formula; symmetry; system; theory; remark; substitution energy [eV]
AlIn2Zr3; P4/mmm; zinc-for-aluminum substitution, 1 out of 4; N12; doubtful: it includes the strain energy of another functional's geometry; 0.48
BaPt3Cu2; P6/mmm; La substituting for Ba, 1 in 6; r²SCAN; -; -1.22
PtYSi; Pnma; lutetium-for-yttrium substitution, 1 out of 8; PBEsol; -; 0.09
Cu2Ag3La2; C2/m; gold-for-silver substitution (11-fold site), 1 out of 12; r2SCAN+SOC; doubtful: it includes the strain energy of another functional's geometry; -0.89
SrHI; -; selenium-for-iodine substitution in a sheet, 1 out of 8; r2SCAN+rVV10; -; 2.12
AlLiP2S6; -; lead-for-phosphorus substitution in a sheet, 1 out of 8; PBEsol; -; 3.07
Ga4PdRh3Y2; C222; zirconium-for-yttrium substitution, 1 out of 6; PET-OMat-S (machine-learned potential); -; 1.23
AlGa3Pt4La2; P-4m2; barium-for-lanthanum substitution, 1 out of 8; r2SCAN+SOC; doubtful: it includes the strain energy of another functional's geometry; 1.31
NiBa2P; R3m; strontium-for-barium substitution (site 2 of 2), 1 out of 14; PET-MAD-S 1.6 (machine-learned potential); -; 0.02
Y8Ge5S; I-4; aluminum-for-germanium substitution (site 2 of 2), 1 out of 10; r²SCAN; -; 1.61
Sn2InAu4; Pbam; mercury-for-indium substitution, 1 out of 4; HSE06; -; 0.48
rock-salt NbC; Fm-3m; Cu substituting for Nb, 1 in 16; r²SCAN; -; 4.78
BaSrPdAg; F-43m; Cd substituting for Ag, 1 in 8; r²SCAN; -; 0.08
post-perovskite MgGeO3; Cmcm; Mn substituting for Mg, 1 in 6; PBEsol; -; 3.16
SnHgRb2Te4; I-42m; calcium-for-rubidium substitution, 1 out of 8; PBEsol; doubtful; -0.58
Sc12TiAl3; P4/mmm; La substituting for Sc (site 1 of 5), 1 in 24; PET-OMAD-S (machine-learned potential); -; 0.44
Cu5Mo; P4/mmm; palladium-for-copper substitution (site 2 of 3), 1 out of 45; PET-MAD-S 1.6 (machine-learned potential); -; -0.41
ZnCd2SeTe2; P3m1; sulfur-for-tellurium substitution (site 3 of 4), 1 out of 16; r2SCAN+D3(BJ)-ATM; -; -0.68
Zn2Cd3Mg3Se8; P-4; indium-for-cadmium substitution (site 2 of 2), 1 out of 6; LDA; doubtful: it includes the strain energy of another functional's geometry; 0.82
Hg2STe; P-4m2; chlorine-for-tellurium substitution, 1 out of 8; MACE-MPA-0 (machine-learned potential); -; -0.60
Cu2Au3Ge; P4/mmm; arsenic-for-germanium substitution, 1 out of 4; PBEsol; doubtful; 0.30
UO2F2; -; sulfur-for-fluorine substitution in a sheet, 1 out of 14; BEEF-vdW; doubtful: it includes the strain energy of another functional's geometry; 5.51
La3Pd5Si; C2/m; Ni substituting for Pd (12-fold site), 1 in 20; PET-OMat-S (machine-learned potential); -; 0.93
wolframite-type ScTaO4; P2/c; Cu substituting for Sc, 1 in 4; HSE06; -; 9.68